| Compound | Space group | System | Method | Remark | Conduction band minimum below the vacuum level [eV] |
|---|---|---|---|---|---|
| CaMoO4 | I41/amd | (110) surface, 5.2 Å film | r2SCAN | - | 3.5 |
| ordered Cd0.5Zn0.5O | Cmc2_1 | (010) face, 12.6-Å-thick slab | WC | - | 5.1 |
| ordered Ba0.2Sr0.8O | C2/m | (010) face, 7.3-Å-thick slab | LDA | - | 0.6 |
| MgGaAs | C2 | (100) surface, 3.7 Å film | HSE06 | - | 4.2 |
| TiSn3S2Se6 | - | two-dimensional structure | AM05 | - | 5.9 |
| PbSnPo2 | R-3m | (11-20) face, 9.2-Å-thick slab | optB88-vdW | - | 4.0 |
| ScAgSe2 | P2_12_12_1 | (001) face, 13.1-Å-thick slab | HSE12s | - | 4.7 |
| CdSbP | C2 | (100) face, 4.4-Å-thick slab | HSE06 | - | 3.3 |
| ZrSnS2Se2 | C2/m | two-dimensional structure, 2L | r2SCAN-L | - | 6.0 |
| ordered PtS0.5Se1.5 | P2_1/m | two-dimensional structure, 1L nanosheet | r2SCAN+SOC | - | 4.4 |
| CsCu5Se3 | Pmma | (100) face, 5.0-Å-thick slab | vdW-DF2 | - | 4.2 |
| Ga4TeSeS2 | - | As substituting for Se in a sheet, 1 in 4 | AM05 | doubtful | 5.0 |
| double perovskite Ba2CaTeO6 | - | (110) face, 11.8-Å-thick slab | MS0 | - | 2.5 |
| Sn4PtS5Se5 | Cm | sheet, 2 layers | r2SCAN+D3(BJ) | doubtful | 5.1 |
| AuGaSe2 | Pna21 | (010) surface, 12.8 Å film | PBEsol | - | 4.2 |
| BaPdO3 | P63mc | (10-10) surface, 19.6 Å film | r2SCAN+D3(BJ) | - | 2.2 |
| hafnium disulphide | - | Ti at the Hf position in a sheet, x_Ti = 11.1% | HSE06 | - | 5.1 |
| CaBi2O4 | R-3m | sheet, 2 layers | rev-vdW-DF2 | - | 2.2 |
| Ga2AlN2P | Imm2 | (100) surface, 8.5 Å film | HSE06 | - | 3.4 |
| BaSrBiAt | R3m | (11-20) surface, 10.0 Å film | sX-LDA | - | 2.9 |
| KMnVF6 | P312 | (11-20) face, 10.9-Å-thick slab | HISS | - | 3.0 |
| TiGa2F8 | C2/m | (010) surface, 3.4 Å film | PBEsol | - | 5.8 |
| InSb3STe5 | Cm | sheet, 2 layers | rVV10 | doubtful | 5.0 |
| alpha-copper(II) pyrovanadate | - | (010) face, 15.2-Å-thick slab | HSE06 | not the ground state | 5.2 |
| ordered Cd0.8Zn0.2Se0.2Te0.8 | R3m | (11-20) face, 4.5-Å-thick slab | PBEsol | - | 3.5 |
| AcOH | F-43m | (110) face, 4.1-Å-thick slab | PBEsol | - | 1.1 |
| magnesium indium selenide | I-42m | (101) face, 15.5-Å-thick slab | r2SCAN+SOC | - | 4.8 |
| KFeMo2O8 | P-3m1 | (10-10) face, 9.8-Å-thick slab | HSE12 | - | 4.1 |
| InAl2P2As | Cm | (010) surface, 6.0 Å film | PBEsol | - | 5.0 |
| ordered Cd0.6Hg0.4S0.8Se0.2 | I-4m2 | (100) face, 8.3-Å-thick slab | LDA | - | 4.8 |
| SnGe2 | I-4m2 | (100) face, H-capped slab of thickness 8.4 Å | HSE12+SOC | doubtful: this k-mesh is coarse for a metal | 3.5 |
| HNiOCl | P6_3mc | (11-20) face, 8.3-Å-thick slab | HISS | - | 3.2 |